Li<sub>2</sub>SeI<sub>6</sub> (R-3, No. 148), sheet, 1 ML
functional: HSE06+BSE
E<sub>B</sub> of the lowest-lying direct exciton: 1.228 eV
excitation energy of the lowest-lying bright excitonic state: 1.452 eV

TeSe<sub>5</sub>(100) (C2, No. 5), 21.1 Å thin film
functional: DFT (LDA)
remark: doubtful: it includes the strain energy of another functional's geometry
surface energy γ: 0.6 J/m^2

CdZn<sub>2</sub>S<sub>2</sub>Te(11-20) (P3m1, No. 156), 6.1 Å thin film
functional: DFT-r2SCAN
surface energy γ: 0.4 J/m^2

SrCaIr<sub>2</sub>Si<sub>2</sub> (P4mm, No. 99), neutral missing Ca atom, 24 atoms per supercell, pure elements as reference
functional: PET-MAD-S 1.6 (machine-learned potential)
defect formation energy: 2.0 eV

Ni<sub>6</sub>InSn (P-6m2, No. 187)
functional: HISS
DOS near E<sub>F</sub> (about ±0.4 eV): 0.442 states/eV per atom

ZrTaAlC(10-10) (P6<sub>3</sub>mc, No. 186), 8.2 Å thin film
functional: HSE12s
calculated bandgap: 0.0 eV

CrO2 (Pnma), S substituting for O (site 2 of 2), 6.25% S
functional: DFT-r2SCAN
DOS near E<sub>F</sub> (about ±0.4 eV): 0.340 states/eV per atom
spin polarization near the Fermi level: 99.78 %
total spin moment m<sub>s</sub> of the cell: 16 Bohr magnetons
maximum local spin moment: 2.370 Bohr magnetons

Co<sub>2</sub>Pd<sub>2</sub>Ni<sub>3</sub> (R3m, No. 160)
functional: MACE-MPA-0 (machine-learned potential)
bulk modulus K: 191 GPa

Cu<sub>2</sub>GeS<sub>3</sub> (Imm2, No. 44), In substituting for Ge, 1-in-5 replacement
functional: DFT-r2SCAN
DOS near E<sub>F</sub> (about ±0.4 eV): 0.245 states/eV per atom

Mg<sub>6</sub>AuZn (C2/m, No. 12), Pt substituting for Au, 1-in-4 replacement
functional: DFT (LDA)
DOS near E<sub>F</sub> (about ±0.4 eV): 0.325 states/eV per atom

MoWVSe<sub>6</sub> (Cm, No. 8)
functional: PET-OMat-S (machine-learned potential)
remark: doubtful: it includes the strain energy of another functional's geometry
ΔH<sub>mix</sub> relative to Mo<sub>2</sub>VSe<sub>6</sub> (Cm) and W<sub>2</sub>VSe<sub>6</sub> (Cm): -1.385 meV/atom

MgZrPd (P31m), Nb substituting for Zr, 1 in 9
functional: DFT-PBEsol
DOS near E<sub>F</sub> (about ±0.4 eV): 0.807 states/eV per atom

Mo<sub>3</sub>Re<sub>2</sub>S<sub>7</sub>Te<sub>3</sub> (Cm, No. 8), sheet, N = 2 layers
functional: DFT-r2SCAN
DOS near E<sub>F</sub> (about ±0.2 eV): 0.158 states/eV per atom

Sr2Zn3Ga5 (P-4m2), neutral Ga vacancy (site 4 of 4), 30-atom cell
functional: DFT-r2SCAN
mean outward displacement of first-shell atoms from the defect site: -0.063 angstrom
largest atomic shift in the host crystal: 0.387 angstrom

CsSnBi(10-10) (P6<sub>3</sub>mc, No. 186), 11.9 Å thin film
functional: DFT-r2SCAN
calculated bandgap: 0.0 eV

Sc3Cu2Al7 (C2/m)
functional: DFT (LDA)
DOS near E<sub>F</sub> (about ±0.4 eV): 0.428 states/eV per atom